DFT results

At the r2SCAN+rVV10 level, Y2HfS5 (Pnma) shows a density of 5.36 g/cm³ and a cohesive energy of 6.05 eV/atom.